First-principles data

HISS predicts that O vacancy with added N near the amorphous La2O3/amorphous SiO2 interface (z = 0.5 Å into amorphous La2O3, with z = 0 at interface 1) (remark: one site in one model; shallow levels aren't counted; includes a wider rearrangement of the stack; a more oxidized form may be more stable) has a stable charge with the Fermi level at the VBM of amorphous La2O3 of 3 e and a stable charge with the Fermi level at the CBM of amorphous La2O3 of -1 e.
DFT (r2SCAN) predicts that complex of one oxygen vacancy and 2 fluorine atoms near the a-La2O3/a-HfO2 interface (z = 0.5 Å into amorphous HfO2, with z = 0 at interface 1) (remark: one site in one model; shallow levels aren't counted; includes a wider rearrangement of the stack; its depth differs with its charge) has a stable charge with the Fermi level at the VBM of amorphous La2O3 of 3 e and a stable charge with the Fermi level at the CBM of amorphous La2O3 of 0.00 e.